Simulation summary

We ran hybrid DFT (HSE06) on Zn on Mo's site in free-standing monolayer 2H-MoSe2 (remark: such sites, shapes and spins missed their lab check) and found that its separation between the Zn atom and its closest neighbour, Se, for q = +1 is 2.45 Å, its Bader charge of Zn for the defect in charge state +1 is 0.82 e, its separation between the Zn atom and its closest neighbour, Se, for q = 0 is 2.62 Å, its Bader charge of Zn for the defect in charge state 0 is 0.86 e, its M_tot (spin only, q = -1) is 3 μ_B and its separation between the Zn atom and its closest neighbour, Se, for q = -1 is 2.61 Å.
We ran hybrid DFT (HSE06) on Zn on W's site in 2H-WSe2 in P63/mmc and found that its r_min(Zn–Se), charge state q = 0 is 2.58 Å, its Δr(Zn) from the lattice site, q = 0 is 0.14 Å, its r_min(Zn–Se), charge state q = -1 is 2.56 Å, its Δr(Zn) from the lattice site, q = -1 is 0.12 Å, its r_min(Zn–Se), charge state q = -2 is 2.56 Å and its Δr(Zn) from the lattice site, q = -2 is 0.08 Å.
We ran DD-RSH-CAM on an interstitial Zn atom (Zn_{i}) in α-germanium monoselenide in Pnma, no. 62 and found that its r_min(Zn–Se), charge state q = +2 is 2.45 Å and its r_min(Zn–Se), charge state q = 0 is 2.46 Å.
When Cd-site Zn (ZnCd) in wurtzite cadmium selenide in P6_3mc, no. 186 is calculated with DD-RSH-CAM, the r_min(Zn–Se), charge state q = 0 is 2.50 Å and the Δr(Zn) from the lattice site, q = 0 is 0.01 Å.